A Sb dopant on a Sn site (Sb_{Sn}) (site 4 of 5) in Ge3 Si4 Sn5 (P3m1, no. 156) (6.67% Sb) was studied in DFT-r2SCAN, where its a-axis lattice constant equals 4.190 angstrom, its c equals 21.09 angstrom, its doped-site bond distance d_avg, averaged over the 4 nearest neighbours equals 2.719 angstrom and its atomic volume change ΔΩ/Ω_0 equals 0.745 %.
Within DFT-r2SCAN, a Pd dopant on a Co site (Pd_{Co}) in Co2 Ga9 Sr1 (P6/mmm, no. 191) (1 in 4) is found to have an a-axis lattice constant of 7.890 angstrom, a c of 3.909 angstrom, a doped-site bond distance d_avg, averaged over the 3 nearest neighbours of 2.346 angstrom and an atomic volume change ΔΩ/Ω_0 of 2.804 %.
Te2 V1 (P-3m1, no. 164) was studied in rVV10, where its a-axis lattice constant equals 3.749 angstrom and its c equals 6.551 angstrom. Experiment gives it a = 3.689, c = 6.405 Å (CdI2 type).
Within DFT-r2SCAN, Si substituting for Ga (4-fold site) in Ga4AlN3P2 (C2) (1 in 12) is found to have an a-axis lattice constant of 10.82 angstrom, a unit-cell parameter b of 4.873 angstrom, a c of 7.641 angstrom, a doped-site bond distance d_avg, averaged over the 2 nearest neighbours of 1.792 angstrom and an atomic volume change ΔΩ/Ω_0 of -0.686 %.
Within DFT-r2SCAN, a S dopant on a N site (S_{N}) in As4 Ga7 N3 (R3, no. 146) (1 in 6) is found to have an a-axis lattice constant of 9.752 angstrom, a c of 9.095 angstrom, a doped-site bond distance d_avg, averaged over the 4 nearest neighbours of 2.418 angstrom and an atomic volume change ΔΩ/Ω_0 of 5.182 %.
Ba2 Bi5 Ge1 (I4mm, no. 107) was studied in DFT-r2SCAN, where its a-axis lattice constant equals 7.092 angstrom and its c equals 10.91 angstrom.
Within DFT-r2SCAN, Y3CuAl3 (P-1) is found to have an a-axis lattice constant of 4.406 angstrom, a unit-cell parameter b of 5.817 angstrom and a c of 13.65 angstrom.
Ir substituting for Se (site 2 of 2) in beta-SeO2 (Pmc21) (1 in 8) was studied in r2SCAN+rVV10, where its a-axis lattice constant equals 5.204 angstrom, its unit-cell parameter b equals 4.530 angstrom, its c equals 7.366 angstrom, its doped-site bond distance d_avg, averaged over the 3 nearest neighbours equals 1.781 angstrom and its atomic volume change ΔΩ/Ω_0 equals 3.628 %.
Within DFT-HSE06, a Mo dopant on a Cr site (Mo_{Cr}) (6-fold site) in Ag1 Cr3 O8 (P-1, no. 2) (1 in 9) is found to have an a-axis lattice constant of 5.118 angstrom, a unit-cell parameter b of 5.120 angstrom, a c of 7.295 angstrom, a doped-site bond distance d_avg, averaged over the 6 nearest neighbours of 2.004 angstrom and an atomic volume change ΔΩ/Ω_0 of 2.604 %.
Within DFT-r2SCAN, an As dopant on a P site (As_{P}) in palmierite-type Ba₃P₂O₈ (1 in 8) is found to have an a-axis lattice constant of 5.634 angstrom, a c of 21.10 angstrom and an atomic volume change ΔΩ/Ω_0 of 0.925 %.
BaAg3Sb2 (C2/m) was studied in DFT-r2SCAN, where its a-axis lattice constant equals 17.63 angstrom, its unit-cell parameter b equals 4.674 angstrom, its c equals 8.383 angstrom, its mass per unit volume equals 7.464 g/cm³, its mean nearest-neighbour distance equals 2.931 angstrom and its conventional unit-cell parameter β equals 114.8 degrees.
Within DFT-r2SCAN, C2 Hf1 N1 Ti2 (I4mm, no. 107) is found to have an a-axis lattice constant of 3.136 angstrom and a c of 13.15 angstrom.